Crystal & Symmetry & System & Functional & Remark & Local p-channel spin population (PAW-sphere projection) [electrons] \\
\hline
monoclinic hafnium oxide & - & substitutional Ta impurity at the Hf site, charge -1, spin 1, about C1 symmetry, nucleus: O with 3 Hf at 2.13 to 2.23 Å and 1 Ta at 2.21 Å, 2.21 Å from the atom with the most spin & HSE06 & - & 0.012 \\
alpha-quartz SiO2 & P3221 & As on Si's site next to N on O's site, charge -1, spin 1/2, about C1 symmetry, nucleus: O with 1 Si at 1.61 Å and 1 As at 1.80 Å, 1.8 Å from the atom with the most spin & HSE06 & this charge is never the stable one & 0.018 \\